Formula	Space group	Case	Method	Electron affinity [eV]	measured
molybdenum diselenide	-	two-dimensional crystal	LDA	4.16	-
Cd3ZnSe4	P3m1	(11-20) surface, 10.5 Å film	LDA	4.44	-
wolframite indium niobate	-	(001) slab, 5.2 Å thick film	PBE	4.41	-
ZrNBr	Pmmn	sheet, 1 layer	LDA	4.65	-
AlOCl	Pmmn	sheet, 3 layers	r²SCAN+D3(BJ)	1.38	-
antimony selenide	Pnma, no. 62	two-dimensional crystal, N = 2 layers	HSE06@PBE	4.04	Sb2Se3 (Pnma): electron affinity = 4.15 eV
carbon	-	point defect P_C in a sheet, 1 out of 32	PBE	4.21	-
monoclinic ZrO2	P21/c	(010) surface, 5.2 Å film	revPBE	1.58	ZrO2 (phase not stated): electron affinity = 2.5 eV